When the reaction O-H* + HfCpCl3 → O-HfCl3* + CpH (HfCpCl3 = trichloro(cyclopentadienyl)hafnium) at a full inhibitor layer of (dimethylamino)trimethylsilane (bound by SiMe3(NMe2) + H* → SiC3H9* + C2H7N; 2.5 per nm²), less one molecule per cell, on a-HfO2 slab with 6.7 surface OH per nm² (surface cell area 1.19 nm²) is calculated with rev-vdW-DF2//r2SCAN+rVV10 (remark: not checked against measurements; one patch of a glass that a learned potential made), the transition-state energy (relative to the separated reactants) is 0.06 eV, the activation barrier (from the adsorbed state) is 1.01 eV, the shift of the transition-state energy by the inhibitor (inhibited less uninhibited surface, each at its best site) is 0.97 eV, the reaction energy (from the separated reactants to the adsorbed products) is -0.34 eV and the reaction energy (from the separated reactants to the separated products) is -0.38 eV.
We ran DFT-LDA on polar orthorhombic (Pca21) Hf0.5Zr0.5O2 with Sn on 12.5% of the cation sites (σ = 0, Hf14Zr14Sn4O64 SQS (one configuration), monodomain, direction 1 = longest axis, direction 3 = +P defined from the fluorite structure) (remark: not checked against measurements) and found that its elastic constant C11 is 364 GPa, its elastic constant C22 is 395 GPa, its elastic constant C33 is 376 GPa, its elastic constant C23 is 128 GPa, its elastic constant C13 is 103 GPa and its elastic constant C12 is 148 GPa.
We ran harmonic transition-state theory on optB88-vdW//rev-vdW-DF2 on the elementary step SiClI2* + * → SiI2* + Cl* on CoSi2(111) with Si termination (remark: the same calculation in rev-vdW-DF2 missed its lab check on barriers) and found that its log10 of the forward rate constant in s⁻¹ (200 °C) is 9.5, its log10 of the forward rate constant in s⁻¹ (300 °C) is 10.0, its log10 of the forward rate constant in s⁻¹ (400 °C) is 10.4 and its log10 of the backward rate constant in s⁻¹ (300 °C, per site at unit coverages) is 10.3.
We ran ωB97X-D3(BJ) on gaseous Fe(NO)⁺ (triplet, cation of: nitrosyliron) and found that its zero-point energy is 0.183 eV.
When an Os substitutional on Zr (Os_Zr) in monoclinic ZrO2 (N↑ − N↓ equivalent to 1 μB at q = -3 and 0 μB at q = -4, higher-lying local minimum at q = -3) is calculated with DD-r2SCAN (remark: one charge is never the lowest (negative U)), the mass-weighted displacement ΔQ between the charge states (-3/-4) is 2.01 amu^½ Å and the largest displacement of an atom between the charge states (-3/-4) is 0.14 Å.
When the reaction Mo(MeCp)(CO)2(NO) → O* + C8H7MoNO2* (Mo(MeCp)(CO)2(NO) = dicarbonyl(methylcyclopentadienyl)(nitrosyl)molybdenum) at a full inhibitor layer of bis(dimethylamino)dimethylsilane (bound by SiMe2(NMe2)2 → SiC4H12N* + C2H6N*; 1.1 per nm²), less one molecule per cell, on bare TiN(100) (1.78 nm² cell) is calculated with optB88-vdW//r2SCAN+rVV10 (remark: not checked against measurements; its electronic state is in doubt), the reaction energy (from the separated reactants to the adsorbed products) is -3.33 eV.
We ran r2SCAN + T-matrix on Se on N's site in wurtzite AlN (P63mc) (charge -1) (remark: not checked against measurements; the defect's scattering is probably a little low; a weak resonance can come from the cell's size) and found that its resonant phonon-scattering frequency is 4.3 THz.
When RuCl(CO)3* dissociation to Ru(CO)3* + Cl* at the (0001) surface of ruthenium is calculated with harmonic transition-state theory on rev-vdW-DF2 (remark: this method missed its lab check on barriers), the log10 of the forward rate constant in s⁻¹ (200 °C) is 12.2, the log10 of the forward rate constant in s⁻¹ (300 °C) is 12.2, the log10 of the forward rate constant in s⁻¹ (400 °C) is 12.2 and the log10 of the backward rate constant in s⁻¹ (300 °C, per site at unit coverages) is 10.8.
When HCl adsorbate on a clean TaC(100) substrate (undissociated, 0.78 molecules/nm²) is calculated with r2SCAN+rVV10 (remark: at best metastable, as a reacted form is lower in r2SCAN+rVV10), the net Bader charge on the adsorbate is -0.11 e and the work function change on adsorption is 0.42 eV.
We ran HSE06+rVV10 on r2SCAN+rVV10 geometries on single Sb atom on freestanding monolayer h-BN with one N vacancy (remark: the same calculation in r2SCAN+rVV10 missed its lab check) and found that its binding energy (at its deepest site, against the free atom, positive if bound) is 4.55 eV, its energy relative to the free atom (at the transition state for passing through) is 1.90 eV, its energy relative to an adatom on the pristine sheet (at its deepest site) is -4.38 eV and its energy relative to an adatom on the pristine sheet (at the transition state for passing through) is 2.07 eV.
We ran optB88-vdW//rev-vdW-DF2 on the reaction CHCHCHCH* → CHCHCHC* + H* on Si-terminated tetragonal MoSi2(112) (remark: the same calculation in rev-vdW-DF2 missed its lab check) and found that its activation barrier from the adsorbed reactant is 0.86 eV.
We ran rev-vdW-DF2 on O in place of one Cu atom 3.6 Å below the Cu(100) surface (O relaxes off the site) and found that its height of O above the clean surface's top atoms is -4.44 Å, its displacement of O from the lattice site is 0.89 Å, its distance from O to the nearest Cu is 2.04 Å, its Bader charge of O is -0.96 e and its largest displacement of a host atom is 0.05 Å.